r2SCAN+rVV10 predicts that La2SbO2 [I4/mmm] (with the lattice vectors of La2BiO2) has a D(E) averaged from about 0.2 eV below to about 0.2 eV above EF of 0.168 states/eV per atom.
rigid-ion Morse (force field) gives Al2O3 [R3m] ((0001) biaxial strain, ε∥ = -3%, ε⊥ = 0) a lowest ω_opt(Γ) (< 0 if imaginary) of 192.4 cm⁻¹.
DFT-PBEsol gives ZrTi3Si4 [Pm] (+0.75% biaxial strain in the (001) plane) an a of 5.094 Å, a cell parameter along the b axis of 3.688 Å, a lattice parameter c of 6.554 Å, a ρ of 4.682 g/cc, an average nearest-neighbor distance ⟨dNN⟩ of 2.508 Å and a shortest Si–neighbor distance in the first coordination shell of 2.411 Å.
rev-vdW-DF2 gives a two-dimensional crystal of WAsBr (strained -0.5% along both in-plane axes) a work function Φ of 4.51 eV.
DFT-PBEsol gives Hf2NbTiO8 [P-42m] ((001)-plane biaxial strain: -0.75%) (remark: doubtful: the cells may be in different spin or electronic states, so their differences needn't come from the stated change) an atomic volume of 10.4 A^3/atom.
HSE06@PBE predicts that SnZrO3 [R3m] has a calculated Eg of 3.70 eV.
DFT-PBE gives InAl2P3 [R3] (on the lattice of InGa2P3) an average nearest-neighbor distance ⟨dNN⟩ of 2.413 Å and a ⟨d⟩ from the Al site to its 4 NNs of 2.406 Å.
rev-vdW-DF2 gives Sn2GeSe6 [P-31m] ((0001)-plane biaxial strain: +2.4%) an atomic volume of 25.7 A^3/atom.